DFT results

1. clean Pt(111), one impact of a neutral 4 eV Xe atom, angle to normal: 45°, impact parameters: 1.61 Å and 1.20 Å (two top-layer Pt atoms), slab temperature: 0 K: r2SCAN molecular dynamics (remark: not checked against measurements; one trajectory, not a mean) number of the slab's bonds left broken 0.00